First-principles data

r2SCAN+rVV10 gives a vacuum-separated Hf0.5Zr0.5O2 (011) slab containing 8 cation planes and constructed from the non-centrosymmetric orthorhombic structure (space group Pca2_1) (P ∥ c, alternating Hf/Zr planes, ε_biaxial = +1.5%, clean) (remark: not checked against measurements; it may have no barrier to the lower form; only metastable) an average Bader charge per cation in cation layer 1 from the P+ surface of 2.57 e, an average Bader charge per cation in cation layer 2 from the P+ surface of 2.65 e, an average Bader charge per cation in cation layer 3 from the P+ surface of 2.67 e, an average Bader charge per cation in cation layer 4 from the P+ surface of 2.67 e, an average Bader charge per cation in cation layer 5 from the P+ surface of 2.67 e and an average Bader charge per cation in cation layer 6 from the P+ surface of 2.67 e. r2SCAN-D4//ωB97X-D3(BJ) gives the gas-phase dissociative electron attachment e⁻ + PtCl2(cod) → PtCl(cod) + Cl⁻ (cod: 1,5-cyclooctadiene) (remark: not checked against measurements) a thermochemical threshold at 0 K of 0.16 eV. r2SCAN+rVV10 gives the band of the twist of SiH2 bonded to N and O (one mode per cell) at the reacting site before the step O-H* + O-SiH2(NEt2)* → (O)2SiH2* + HNEt2 (earlier: SiH2(NEt2)2 binds at O-H and loses NEt2 as HNEt2) on amorphous InGaZnO4 surface with 6.9 OH groups per nm² (cell area 1.2 nm²) (remark: not checked against measurements; one small patch, and a learned potential made the glass) an IR band intensity per simulation cell (electric field along the surface normal) of 0.8 km/mol. rev-vdW-DF2 predicts that the reaction Ni(dmap)2* → Ni(CH3N(CH3)CH2C(CH3)O)(dmap)* + H* on Al/Ni-terminated NiAl(110) precovered with 1.8 dmap per nm² (1.64 nm² cell, dmap: 1-dimethylamino-2-propoxide) (remark: this method missed its lab check on clean surfaces' barriers; the barrier may be too high, as the path starts above the reactants' lowest state; the layer rearranges into a higher form than its reference, and a lower one may exist; the search may have missed a lower arrangement of the layer) has a barrier height from the adsorbed reactant to the transition state of 1.56 eV and a transition-state energy relative to the gas-phase reactant of 0.82 eV. HSE06+D3(BJ) gives an O dangling bond (backed by three Hf) with F in place of the O near the interface of amorphous HfO2 on monolayer WS2 (1.5 Å into the a-HfO2 from interface 2) (remark: one site in one model; shallow levels aren't counted) a charge state stable throughout the bandgap of single-layer WS2 of 0.00 e. r²SCAN gives an In atom (bonded to 7 O; to 6 O without the defect; 3.66 Å from the defect) at interstitial H (charge -1; as a hydroxyl; nearest metals Ga at 2.5 Å, In at 2.7 Å, In at 2.8 Å, In at 3.0 Å and In at 3.1 Å) in amorphous In-Ga oxide (In:Ga = 2:1) (remark: not checked against measurements; a learned potential made the glass; it may ionize in a larger cell; metals trap two of the electrons, and in HSE06 such forms are almost never as stable as charge +1; includes a lasting rearrangement of the glass; without the cell's charged background, about 0.2 eV higher per unit of positive charge; with the core hole its sign may differ) an initial-state In 1s binding energy relative to the average for indium in the defect-free film of -0.13 eV and a ΔEB(In 1s, initial state) with respect to the same site in the defect-free cell of -0.02 eV. RPBE//rev-vdW-DF2 gives Ta(N(CH3)2) adsorbed on Al-terminated Al3Ta(110) precovered with 17.2 Al per nm² (surface cell area 1.4 nm²) (remark: the same calculation in rev-vdW-DF2 missed its lab check on clean surfaces; the surface itself rearranges; an adsorbed state may be short-lived) an E_f (vs. Ta(s), CH4(g), NH3(g), H2(g)) of 2.79 eV and a ΔE_ads relative to the clean surface (positive = weaker adsorption) of -0.13 eV. r2SCAN on HSE06 geometries predicts that the (C(O) + Ta(Hf)) complex in monoclinic hafnium(IV) oxide (P2_1/c, no. 14) (charge +2, spin 1/2, on the O site with 3 Hf at a mean 2.08 Å, about C1 symmetry, nucleus: O with 1 Ta at 2.01 Å and 2 Hf at 2.11 to 2.20 Å, 2.6 Å from the atom with the most spin) (remark: in a test radical the isotropic part was over 25% off the all-electron value) has an a_iso(¹⁷O) of -17.2 MHz and an anisotropic part b of the ¹⁷O hyperfine interaction (A∥ = a_iso + 2b) of -9.05 MHz. rev-vdW-DF2 gives RuCl4(a) → RuCl3(a) + Cl(a) on RuAl(110)-Al/Ru (remark: it probably has a faster way to split) a breaking Ru-Cl bond distance at the TS of 3.01 Å, a magnitude of the imaginary frequency at the transition state in the rigid-slab approximation of 104 cm^-1, a net Bader charge of the adsorbate at the transition state of -1.74 e and an E_ZPE(TS) − E_ZPE(IS) of -0.02 eV. GGA-PBEsol predicts that wurtzite AlN with Be on 16.7% of the cation sites and Si on 16.7% of the cation sites (stress-free, one quasi-random Al32Be8Si8N48 cell, lowest unconstrained path found for polarization reversal in 48 formula units) (remark: not checked against measurements) has a ferroelectric switching barrier of 78.7 meV per formula unit. optB86b-vdW on r2SCAN geometries gives rhenium diffusing by the vacancy mechanism in zirconium boride (ZrB2) (P6/mmm, no. 191) (replacing zirconium, with a zirconium-site vacancy as its partner) (remark: the same calculation in r2SCAN missed its lab check; may not be converged with the cell's size) an activation energy of diffusion at a fixed vacancy concentration of 5.10 eV. r²SCAN gives S(O) in tetragonal rutile tin(IV) oxide (spin state with total moment 1 μB for defect charge +5 and 0 μB for defect charge +4) (remark: one charge is never the lowest (negative U); the same atoms are lower as another defect; it has rearranged away from the named sites; an unsure charge correction; one charge would lose its carrier to a band; such barriers missed their lab check, and real ones can be far lower) a classical hole-capture energy barrier from the crossing of the configuration-coordinate curves, initial charge +4 of 0.46 eV. rev-vdW-DF2 predicts that the SiH3CH3/NiSi(111) adsorption system (Ni/Si-terminated, 2.6 PF3/nm² preadsorbed) (surface cell area 1.16 nm²) (remark: this method missed its lab check on clean surfaces) has a binding energy to the surface (negative if bound) of -0.39 eV and a ΔE_ads relative to the clean surface (positive = weaker adsorption) of -0.01 eV. binary-encounter-Bethe (BEB) theory on Hartree-Fock orbitals with an ωB97M-V threshold gives gaseous Cr(CO)4(NCMe) (name: (acetonitrile)tetracarbonylchromium) (remark: not checked against measurements; its ionization threshold is unsure) an electron-impact total ionization cross section (TICS) at 8 eV of 0.322 Å², an electron-impact total ionization cross section (TICS) at 10 eV of 1.09 Å², an electron-impact total ionization cross section (TICS) at 12 eV of 1.79 Å², an electron-impact total ionization cross section (TICS) at 15 eV of 2.69 Å², an electron-impact total ionization cross section (TICS) at 20 eV of 5.74 Å² and an electron-impact total ionization cross section (TICS) at 30 eV of 12.1 Å². transition-state theory on r2SCAN+rVV10 predicts that the reaction Al-O + H2 → Al-H + H-O of one molecule with one Al-O bond in amorphous phase of Zr2Al2O7 (at a 1.83 Å scissile bond chosen as representative, where the attacked aluminum has 5 O ligands and the leaving oxygen binds 2 Al and 1 Zr at 105° and 152° to the bond) (remark: not checked against measurements; a learned potential made the glass; other bonds change too; the search is unsure in glasses with a metal; no tunnelling or back reaction) has an intrinsic rate constant at 400 °C with the molecule in place at the bond (log10 of the value in s⁻¹) of 1.5, a log10(r/s⁻¹) for the per-bond rate r at 400 °C and an equilibrium gas pressure of 1 bar of -9.7, an intrinsic rate constant at 900 °C with the molecule in place at the bond (log10 of the value in s⁻¹) of 5.9 and a log10(r/s⁻¹) for the per-bond rate r at 900 °C and an equilibrium gas pressure of 1 bar of -2.9. HISS gives F at an O vacancy near the interface of SiO2 with Si-strained Si0.75Ge0.25(110) (0.3 Å into the a-SiO2 from interface 1) (remark: one site in one model; shallow levels aren't counted) an equilibrium trap charge state with the Fermi level at Ev of Si0.75Ge0.25 of 1 e and a stable charge state for the Fermi level at the Si0.75Ge0.25 conduction band minimum of -1 e. PBE0-D3(BJ)//ωB97X-D3(BJ) gives the gas-phase ion-pair formation e⁻ + Co(vtms)(CO)(NO) → Co(vtms)(NO)⁻ + CO⁺ + e⁻ (vtms: vinyltrimethylsilane) (remark: not checked against measurements) a thermochemical threshold at 0 K of 14.61 eV. DD-PBE0 on HSE06 geometries gives the (As(Si) + S(Si)) complex in diamond cubic elemental silicon (Fd-3m, no. 227) (charge 0, spin 1/2, about Cs symmetry, nucleus: Si with 4 Si at 2.36 to 2.37 Å, 5.87 Å from the atom with the most spin, mean of 2 alike) (remark: the cell is far too small for this state; the isotropic part lacks core polarization) a ²⁹Si Fermi contact term of -20.6 MHz and a ²⁹Si dipolar hyperfine coupling T (A∥ = a_iso + 2T) of -0.54 MHz. RPBE-D3//r2SCAN+rVV10 gives SiH3(NMe2) adsorbed on β-Si3N4(0001) with 6.0 Cl and 6.0 NH per nm² (coverage 0.67 × 10¹⁴ cm⁻², molecular state) (remark: not checked against measurements) a ΔE_ads (negative means binding) of -0.32 eV. r²SCAN gives a Ga atom (bonded to 4 O; 2.73 Å from the defect) at interstitial H (charge +1; as a hydroxyl; nearest metals Zn at 2.5 Å, Ga at 2.7 Å, In at 2.8 Å, Zn at 3.0 Å and Zn at 3.1 Å) in amorphous multicomponent oxide with In, Ga and Zn cations in a mole ratio of 1:3:6 (remark: such values missed their lab check; a learned potential made the glass) a C_Q (e²qQ/h) of ⁷¹Ga of 12.6 MHz and a ηQ of 0.30. LAK on r2SCAN geometries predicts that the O atom (of those within 4 Å) whose 1s level changes most at an O vacancy (charge +2) in amorphous Ga-Zn mixed oxide with a molar Ga-to-Zn ratio of 1:2 (remark: such values missed their lab check; a learned potential made the glass; most sites include a lasting rearrangement of the glass) has a mean magnitude of the ¹⁷O quadrupolar coupling constant C_Q over 31 sites of 3.75 MHz, a smallest absolute ¹⁷O quadrupole coupling constant C_Q among 31 sites of 1.48 MHz, a ¹⁷O NMR quadrupolar coupling magnitude abs(C_Q), highest of 31 sites of 5.98 MHz, a standard deviation (1σ) of the magnitude of the ¹⁷O quadrupolar coupling constant C_Q over 31 sites of 1.27 MHz, a mean magnitude of the ¹⁷O quadrupolar coupling constant C_Q over the 5 sites coordinated by 2 Ga and 1 Zn of 5.36 MHz and a mean magnitude of the ¹⁷O quadrupolar coupling constant C_Q over the 4 sites coordinated by 2 Ga and 2 Zn of 2.93 MHz. DD-RSH-CAM predicts that Cl on S's site in Ge4SeS3 (P-1) (an ordered alloy, on the 2i site with 3 Ge neighbours at a mean 2.44 Å) (remark: this method missed its lab check) has a (+1/−1) charge transition level above the VBM of 1.33 eV and a (+1/−1) charge transition level below the CBM of 0.24 eV. one-shot HSE06 on r2SCAN+rVV10 orbitals and geometries gives a vacuum-separated HfO2 (-111) slab containing 6 cation layers and constructed from the monoclinic structure (space group P21/c) (with 2 H2O taken up on each face, doped with 1 Al for Hf and 1 interstitial H per 44 Å² cell, dopants in the outermost cation layer) (remark: not checked against measurements) a solution energy (corundum and H2O consumed, monoclinic HfO2 formed) of 0.367 eV per Al. rev-vdW-DF2 gives IrF6 adsorbed on Si-terminated IrSi(011) (axes b < a < c) precovered with 7.6 I per nm² (1.57 nm² cell) (remark: the layer rearranges into a higher form than its reference, and a lower one may exist) a d_min(F–Si), adsorbate F to surface Si of 1.70 Å and a maximum Ir-F bond length within the adsorbate of 2.20 Å.